Compound, Space group, System, Theory, Remark, Result
polar Pca2₁ phase of HfO2 with 3.12 cat.% Mg and compensating vacancies on 1.56% of O sites, -, "(001) film at 0% biaxial strain, one quasi-random Hf31MgO63 cell, single domain, axis 1 the long one and 3 along the polarization as counted from fluorite", DFT (r2SCAN), not checked against measurements, stiffness coefficient C11 369 GPa; stiffness coefficient C22 401 GPa; stiffness coefficient C33 404 GPa; stiffness coefficient C23 130 GPa; stiffness coefficient C13 107 GPa; stiffness coefficient C12 139 GPa
the gas-phase ion-pair formation e⁻ + InHMe → InMe⁺ + H⁻ + e⁻, -, -, r2SCAN-D4//ωB97X-D3(BJ), not checked against measurements, thermochemical threshold E_th(0 K) 8.09 eV
"non-polar orthorhombic (Pbcn) HfO2 with Ce on 6.25% of the cation sites, with the dopants filling adjacent cation planes in turn, normal to the polar phase's b axis", -, "stress-free, Hf30Ce2O64 cell", r2SCAN+rVV10, -, average effective coordination number of Ce 5.8; average bond distance of Ce to its bonded neighbors 2.233 Å; average effective coordination number of Hf 5.8; average bond distance of Hf to its bonded neighbors 2.083 Å; average effective coordination number of O 2.9; average bond distance of O to its bonded neighbors 2.089 Å
subsurface interstitial C under the Co/Si-terminated CoSi(100) surface, -, "1.3 C atoms/nm², most stable site up to 2.15 Å deep", r2SCAN+rVV10 on rescaled rev-vdW-DF2 geometries, the same calculation in rev-vdW-DF2 missed its lab check on pure metals; the slab may have a lower magnetic state; the clean slab may be magnetic, "absorption energy (C referenced to gas-phase CH4 − 2 H2, negative = exothermic) 3.63 eV"
cubic strontium titanium trioxide, Pm-3m, "La substituting for Sr, with the pure elements as reservoirs", rev-vdW-DF2 with HSE06 band edges, not checked against measurements, "defect formation energy at mid-gap -2.28 eV; energetically most favorable charge state, Fermi level halfway between VBM and CBM 1 e"
gallium monoarsenide, F-43m, "Si substituting for Ga at the As core of a 90° Shockley partial, Burgers vector 1/6⟨112⟩, line along ⟨110⟩, glide plane (111), core structure: glide set, with the double-period reconstruction, one defect per 16.0 Å of line", HSE06 on r2SCAN geometries, "not checked against measurements; includes the potential of a charged line, which depends on the cell", "+1/-2 charge-state transition energy at the dislocation core, referenced to the bulk valence band edge 0.69 eV; -2/-3 charge-state transition energy at the dislocation core, referenced to the bulk valence band edge 1.02 eV"
O-vacancy defect near the Hf0.5Zr0.5O2(100) (orthorhombic)/SiO2 (amorphous) interface, -, "5.0 Å into the amorphous SiO2 from interface 1, total charge 0, reaction: Si-Si + H2O → Si-OH + H-Si", RPBE, one path at one site in one model; may include a change elsewhere in the stack; the start differs between HSE06 and r2SCAN; not checked against measurements, forward reaction barrier 1.26 eV
"amorphous mixed oxide of indium, gallium and zinc in the atomic proportions 2:3:1", -, "Ga atom (bonded to 4 O; 3.31 Å from the defect) at interstitial H (charge -1; as H on metal; nearest metals Ga at 1.6 Å, In at 2.2 Å, Ga at 3.0 Å, Zn at 3.0 Å and Ga at 3.3 Å)", HSE06 on r2SCAN geometries, such values missed their lab check; a learned potential made the glass; usually not the lowest form at this charge; includes a lasting rearrangement of the glass, gallium-71 quadrupolar coupling C_Q 13.8 MHz
polar orthorhombic (Pca21) HfO2 with Gd on 6.25% of the cation sites and Nb on 6.25% of the cation sites, -, "stress-free, one quasi-random Hf28Gd2Nb2O64 cell, uniform polarization reversal with the polar and spacer layers swapping roles", r2SCAN+rVV10, not checked against measurements, "energy offset of the reversed-polarization state from the starting state, without dopant migration -1.8 meV per formula unit; ½ΔP on switching, c-axis component 53.8 μC/cm2"
sapphire (aluminum(III) oxide), -, "Cl–C defect pair (Cl_O–C_O), charge +1, atom: Cl with 1 C at 1.99 Å, 3 Al at 2.16 to 2.27 Å and 1 O at 2.58 Å, part of the defect", PBEsol ΔSCF on r2SCAN geometries, "such values missed their lab check, which had only other elements", ΔE_B(Cl 2p) relative to Cl_O (q = +1) 0.50 eV
"(111)-oriented CoSi2 with a bare surface ending in the atomic planes Si, Co, Si", -, "C atom (in C8H21N2Si; bonded to 3 C and N; C-C 1.52 to 1.53 Å, C-N 1.52 Å) of reacted SiH2(NHtBu)2 (split into C8H21N2Si (on Co and Si) and H (on Co and Si)), coverage 0.91 per nm²", r2SCAN on r2SCAN+rVV10 geometries, other products may be lower, "ground-state partial charge on C from Bader analysis 0.33 e; Bader charge on core-ionised C, counting the hole's positive charge -0.74 e; increase in the adsorbate's Bader electron population with the core hole (an overestimate of the charge transfer) 0.47"
Zr at the bcc Mo Σ5 (310)[001] symmetric tilt GB, -, "most stable site, one solute atom per 0.78 nm²", DFT (r2SCAN), -, shortest Zr–Mo interatomic distance involving the solute 2.71 Å; Q_Bader(Zr solute) 1.21 e; site volume of the Zr solute from Voronoi tessellation 18.5 Å³
"coherent, periodic (001) multilayer of perovskite-phase SrTiO3 and SrZrO3", -, "1 and 1 cation planes in turn, stress-free, space group Pc, pseudocubic axes a ≤ b, single domain at 0 K and fixed strain", DFT-PBEsol, "the same calculation in r2SCAN+rVV10 missed its lab check; the cell is polar, so this may be a frozen ferroelectric's response; omits the quantum motion that keeps real SrTiO3 non-polar", "out-of-plane dielectric constant between fields of ±1 MV/cm 57.8; polarization induced by 1 MV/cm (normal to the layers, in the stiffer sense) 4.91 μC/cm²; energy density stored at 1 MV/cm (normal to the layers, in the stiffer sense) 2.44 J/cm³; polarization induced by 1 MV/cm (normal to the layers, in the softer sense) 5.14 μC/cm²; energy density stored at 1 MV/cm (normal to the layers, in the softer sense) 2.61 J/cm³"
reaction CH3OH* + F* → CH3O* + HF* on the W(110) surface, -, -, rev-vdW-DF2, not checked against measurements, ΔE_r (each adsorbed species calculated separately) 0.14 eV
an isolated pair of neutral Ti and Cs atoms, -, "lowest electronic state found, spin-unrestricted", scalar-relativistic Hartree-Fock, unlike r2SCAN's, number of spin-up minus spin-down electrons with the atoms 0.4 Å apart 3; number of spin-up minus spin-down electrons with the atoms 0.7 Å apart 3; number of spin-up minus spin-down electrons with the atoms 0.9 Å apart 3
polar Pca2₁ phase of Hf0.5Zr0.5O2 with 6.25 cat.% La and compensating vacancies on 1.56% of O sites, -, "(001) film at +2% biaxial strain, one quasi-random Hf15Zr15La2O63 cell", r2SCAN+rVV10, -, average effective coordination number of La 6.6; average bond distance of La to its bonded neighbors 2.409 Å; average effective coordination number of Hf 6.5; average bond distance of Hf to its bonded neighbors 2.142 Å; average effective coordination number of Zr 6.4; average bond distance of Zr to its bonded neighbors 2.149 Å
In-Ga-O in the amorphous phase (In:Ga at. ratio 3:1), -, "H atom (of a hydroxyl; nearest O at 1.021 and 1.50 Å; its O has Ga at 1.92 Å (which has 5 O), In at 2.14 Å (6 O), In at 2.25 Å (6 O)) at interstitial H (charge +1; as a hydroxyl; nearest metals Ga at 2.4 Å, In at 2.5 Å, Ga at 2.5 Å, In at 2.5 Å and In at 2.6 Å)", LAK on r2SCAN geometries, "such values missed their lab check, which had only other elements; a learned potential made the glass; the structure isn't a minimum in HSE06", ²H quadrupole coupling constant C_Q 0.135 MHz; quadrupolar asymmetry 0.03
reaction Al(Me-amd)(CH3)* → Al(Me-amd)* + CH3* on Al-terminated θ-CuAl2(001), -, "Me-amd: N,N'-dimethylacetamidinate", rev-vdW-DF2, "the barrier may be too low, as DFT didn't follow the whole path", "aluminum-carbon distance in the activated complex (bond being broken) 2.62 Å; magnitude of the imaginary vibrational wavenumber at the saddle point, slab kept rigid 62 cm⁻¹; q_Bader(ads) at the TS 0.00 e; zero-point energy correction to the forward activation energy -0.03 eV"
reaction Ru(cymene)(tmm)* → Ru(cymene)* + tmm* on Ru(0001), -, "cymene: p-cymene, tmm: trimethylenemethane", harmonic transition-state theory on optB88-vdW//rev-vdW-DF2, "the same calculation in rev-vdW-DF2 missed its lab check on barriers; the path may rise further; only an estimate, as no saddle converged", "log10 of the rate constant of the forward reaction in s⁻¹ at 200 °C 0.3; log10 of the rate constant of the forward reaction in s⁻¹ at 300 °C 2.5; log10 of the rate constant of the forward reaction in s⁻¹ at 400 °C 4.1; log10 of the reverse rate constant in s⁻¹ at 300 °C, per site at unit coverages -24.3; base-10 logarithm of the reactive sticking coefficient at 300 °C -0.5"
"amorphous mixed oxide of indium, gallium and zinc in the atomic proportions 3:1:1", -, "O atom (neighbours In at 2.15 Å (which has 5 O), In at 2.17 Å (4 O), In at 2.24 Å (5 O), In at 2.43 Å (7 O); 2.84 Å from the defect) at an O vacancy holding two H (charge 0; as two H on metals; the missing O was bonded to 3 In; nearest metals In at 2.0 Å, In at 2.2 Å, In at 2.5 Å, Zn at 2.6 Å and In at 3.6 Å)", DFT (r2SCAN), "such values missed their lab check; a learned potential made the glass; the sign means little, as η is near 1", ¹⁷O C_Q 3.17 MHz; quadrupolar asymmetry 0.89
Al3Ni2, P-3m1, "randomly distributed O interstitials, 12.0 per 100 lattice sites, begun on the site that a DFT search chose", r2SCAN on PBEsol geometries, the interstitials may not be on their most stable site; many interstitials left their starting site; not fully relaxed, density of states at the Fermi level 0.24 states/(eV atom)
orthorhombic tricopper germanide, -, with the a axis shorter than b, PBEsol + Boltzmann transport, the same calculation in r2SCAN missed its lab check, "EMFP at 295 K, ∥ a (ρλ product / phonon-limited resistivity) 14.1 nm; phonon-limited electron mean free path at 295 K along the b axis, calculated as ρλ divided by the phonon-limited resistivity 12.4 nm; c-axis electron mean free path at 295 K, ρλ/ρ_ph 12.2 nm; λ_e along a (current-weighted, T = 295 K) 14.6 nm; current-weighted electron MFP along b at 295 K 12.9 nm; electron mean free path along [001], weighted by contribution to the current, at 295 K 12.8 nm"
hafnium lead carbide MAX phase, -, -, r2SCAN + SOC, not checked against measurements, "Sharvin conductance per unit area through the (0001) plane 0.194 ×10¹⁵ S/m²; Sharvin conductance per unit area through the (10-10) plane 0.632 ×10¹⁵ S/m²; Sharvin conductance per unit area through the (11-20) plane 0.638 ×10¹⁵ S/m²; Sharvin conductance per unit area through the (10-11) plane 0.624 ×10¹⁵ S/m²; ballistic conductance per area, mean over all planes 0.527 ×10¹⁵ S/m²"
the reaction Ti(cyclo[CCHCHCHCH])(CH3)2(Cp)* → Ti(CH3)2(Cp)* + cyclo[CCHCHCHCH]* on N/Ti-terminated TiN(100), -, -, rev-vdW-DF2, "this method missed its lab check; only an estimate, as no saddle converged", transition-state energy relative to the adsorbed reactant 0.65 eV
2Al+1Ga-backed N dangling-bond trap near Si3N4 on polar-face Al0.25Ga0.75N, -, "0.8 Å into the Al0.25Ga0.75N from interface 2, the N face, (000-1), of Al0.25Ga0.75N against Si3N4, total charge 0, reaction: N-H + H′2 → N-H′ + HH′", r2SCAN+rVV10, one path at one site in one model; an end point may not be fully relaxed; the path dips below its end; not checked against measurements, final-state energy relative to the isolated neutral passivated site and gas-phase H2 0.24 eV
gaseous IrOF4, -, name: tetrafluorooxoiridium, ωB97M-V without VV10//ωB97X-D3(BJ), not checked against measurements, average static electronic dipole polarizability 6.95 Å³
an isolated pair of neutral Y and Pd atoms, -, "lowest electronic state found, spin-unrestricted", scalar-relativistic r2SCAN, -, number of spin-up minus spin-down electrons with the atoms 0.3 Å apart 3; number of spin-up minus spin-down electrons with the atoms 0.35 Å apart 1; number of spin-up minus spin-down electrons with the atoms 0.45 Å apart 3; number of spin-up minus spin-down electrons with the atoms 0.5 Å apart 1; number of spin-up minus spin-down electrons with the atoms 0.6 Å apart 3; number of spin-up minus spin-down electrons with the atoms 0.7 Å apart 3
the gas-phase dissociation SbCl2⁺ → SbCl + Cl⁺, -, -, ωB97M-V//ωB97X-D3(BJ), not checked against measurements, energy of dissociation at 0 K 7.88 eV
bare bixbyite In2O3(111), -, "reaction In(HCOO)* + HCOOH(g) → In(HCOO)2* + H* (on O) at a top In atom (originally bonded to 5 O), 1.78 nm² cell", HSE06-D3(BJ)//r2SCAN+rVV10, not checked against measurements; a state may be metastable, reaction energy of the ligand's uptake -1.32 eV
gas-phase reaction VCl3(NHtBu) → VCl3 + NHtBu, -, -, a collision-limit estimate on PBE0-D3(BJ), not checked against measurements, log10 of the upper limit to the high-pressure-limit rate constant (s⁻¹) at 200 °C -10.7; log10 of the upper limit to the high-pressure-limit rate constant (s⁻¹) at 300 °C -5.4; log10 of the upper limit to the high-pressure-limit rate constant (s⁻¹) at 400 °C -1.6
isolated Ru atom on suspended graphene with a 555-777 reconstructed double vacancy, -, -, RPBE on r2SCAN+rVV10 geometries, not checked against measurements, energy barrier for passing through the monolayer from the landing site 3.31 eV
amorphous Si3N4 with 4.3 NH2 and 4.3 NH per nm², -, "reaction N-H* + MoO2Br2 → N-MoO2Br* + HBr at a full inhibitor layer of acetic acid (bound by AcOH + NH2* → C2H3O2* + NH3; 4.3 per nm²), less one molecule per cell,, 1.16 nm² cell, gas at 10 Pa", transition-state theory on HSE06-D3(BJ)//r2SCAN+rVV10, not checked against measurements; its edge-sharing tetrahedra may be unusually reactive; one patch of a glass that a learned potential made; the slab has a lower form; with estimated vibrations, "log10 of the site-normalised net rate (s⁻¹) at 250 °C, parallel reactions not considered 0.5; log10 of the site-normalised net rate (s⁻¹) at 400 °C, parallel reactions not considered 0.7; log10 of the site-normalised net rate (s⁻¹) at 550 °C, parallel reactions not considered 0.5"